Computed values

Crystal, Space group, System, Functional, Remark, ²⁹Si Fermi contact term [MHz], Anisotropic ²⁹Si hyperfine constant b (A∥ = a + 2b) [MHz]
4H-SiC, P63mc, "C on Si's site next to P on Si's site, 4H polytype, charge 0, spin 1/2, on the quasi-cubic site of Si and the quasi-cubic site of Si, about C1 symmetry, nucleus: Si with 4 C at 1.88 to 1.93 Å, 3.03 Å from the atom with the most spin", HSE06, this charge is never the stable one; the isotropic part lacks core polarization, -22.6, -1.65